First-principles data

Within rev-vdW-DF2, 7L-MoS2 in the AbA/BcB/CaC/AbA/BcB/CaC/AbA stacking configuration (bottom-up stacking notation, uppercase anions) (remark: not checked against measurements) is found to have a lattice constant (fixed at the lone layer's) of 3.163 Å, an interlayer binding energy (per interface) of 22.67 meV/Å², an electrostatic potential step (vacuum above minus below) of -379.2 mV and an out-of-plane 2D polarization (positive upward) of -3.358 pC/m.
Within optB86b-vdW, 4-layer MoSe2 with AbA BcB CbC AcA stacking (bottom-up stacking notation, uppercase anions) (remark: not checked against measurements) is found to have a lattice constant (fixed at the lone layer's) of 3.291 Å, an interlayer binding energy (per interface) of 25.10 meV/Å², an electrostatic potential step (vacuum above minus below) of 0.0 mV and an out-of-plane 2D polarization (positive upward) of 0.000 pC/m.
Within rev-vdW-DF2, a 3-layer WS2 slab with the stacking sequence AbA-BaB-AbA (bottom-up stacking notation, uppercase anions) (remark: not checked against measurements) is found to have a lattice constant (fixed at the lone layer's) of 3.170 Å, an interlayer binding energy (per interface) of 22.77 meV/Å², an electrostatic potential step (vacuum above minus below) of 0.0 mV and an out-of-plane 2D polarization (positive upward) of 0.000 pC/m.
a bilayer of WSSe (Se-W-S from the bottom) on WSSe (S-W-Se from the bottom) sliding from AbA BaB to AbA CbC stacking (sites lettered from the bottom, anions in capitals) was studied in rev-vdW-DF2 (remark: not checked against measurements), where its lattice constant (fixed at the lone layer's) equals 3.234 Å.
a ZrSe2 bilayer with antiparallel layers shifting laterally from AbC AcB to AbC BaC stacking order (vertical pressure P_z = 8 GPa, site labels in bottom-up order, uppercase anions) was studied in r²SCAN+rVV10 (remark: not checked against measurements), where its lattice constant (fixed at the lone layer's) equals 3.791 Å, its change in the electrostatic potential step (vacuum above minus below) equals -116.6 mV, its switchable 2D polarization (half the magnitude of the change in the vertical dipole per area) equals 0.516 pC/m, its sliding barrier equals 60.40 meV per unit cell, its sliding barrier per area equals 4.852 meV/Å² and its peak interlayer shear stress equals 1107 MPa.
Within DFT (LDA), bilayer WS2 on monolayer MoS2 with the stacking sequence AbA/BaB/AbA (stacking written from the bottom layer up, anion sites capitalized, lattice mismatch fully accommodated by strain) (remark: not checked against measurements) is found to have a lattice constant of 3.127 Å, an electrostatic potential step (vacuum above minus below) of 40.7 mV and an out-of-plane 2D polarization (positive upward) of 0.360 pC/m.
a 5-layer stack of WSe2 in AbA CaC AbA BaB AcA stacking (bottom-up stacking notation, uppercase anions) was studied in r²SCAN+rVV10, where its lattice constant (fixed at the lone layer's) equals 3.303 Å.
a 5-layer stack of BN in Ab Ca Bc Ab Ba stacking (bottom-up stacking notation, uppercase anions) was studied in optB86b-vdW (remark: not checked against measurements), where its lattice constant (fixed at the lone layer's) equals 2.510 Å, its interlayer binding energy (per interface) equals 25.49 meV/Å², its electrostatic potential step (vacuum above minus below) equals -435.1 mV and its out-of-plane 2D polarization (positive upward) equals -3.852 pC/m.
a bilayer of WSSe (Se-W-S from the bottom) on MoSSe (S-Mo-Se from the bottom) sliding from AbA BcB to AbA CaC stacking (sites lettered from the bottom, anions in capitals, strained to a common lattice) was studied in r²SCAN+rVV10 (remark: not checked against measurements), where its lattice constant equals 3.236 Å, its biaxial strain of the MoSSe (S-Mo-Se from the bottom) layer equals 0.02 %, its magnitude of the electrostatic potential step across a lone MoSSe layer on this lattice equals 0.741 V, its biaxial strain of the WSSe (Se-W-S from the bottom) layer equals -0.02 %, its magnitude of the electrostatic potential step across a lone WSSe layer on this lattice equals 0.716 V and its change in the electrostatic potential step (vacuum above minus below) equals 71.5 mV.
an α-In2Se3/α-In2Se3 bilayer (top layer fourfold side down, bottom layer fourfold side up) undergoing interlayer translation from AcBbA BcCaB to AcBbA CaAbC (+1% in-plane biaxial strain, sites labeled bottom to top, uppercase for anions and lowercase for cations) was studied in DFT (LDA) (remark: not checked against measurements; a layer's own planes slip at some shifts, so it may keep its form only by symmetry), where its lattice constant (fixed at the lone layer's with this strain) equals 4.021 Å, its change in the electrostatic potential step (vacuum above minus below) equals 15.4 mV, its switchable 2D polarization (half the magnitude of the change in the vertical dipole per area) equals 0.068 pC/m and its peak interlayer shear stress equals 368 MPa.
Within DFT (LDA), an antiparallel bilayer of PtSe2 on GaSe sliding from AbbA BaC to AbbA CbA stacking (sites lettered from the bottom, anions in capitals, strained to a common lattice) (remark: not checked against measurements) is found to have a lattice constant of 3.693 Å, a change in the electrostatic potential step (vacuum above minus below) of -131.8 mV, a switchable 2D polarization (half the magnitude of the change in the vertical dipole per area) of 0.584 pC/m, a sliding barrier (out of AbbA CbA stacking) of 26.32 meV per unit cell, a sliding barrier per area (out of AbbA CbA stacking) of 2.229 meV/Å² and a sliding barrier (out of AbbA BaC stacking) of 14.91 meV per unit cell.
Within DFT (LDA), a 3-layer stack of InSe in AbbA CaaC AccA stacking (bottom-up stacking notation, uppercase anions) (remark: not checked against measurements) is found to have a lattice constant (fixed at the lone layer's) of 3.951 Å, an electrostatic potential step (vacuum above minus below) of 11.1 mV and an out-of-plane 2D polarization (positive upward) of 0.098 pC/m.